crystal & space group & system & method & electron affinity (EA) [eV] \\
\hline
Cd3ZnSe4 (110) surface & P-43m & terminated by Se over 2 Cd, from the bulk band edges & r2SCAN+rVV10 & 4.8 \\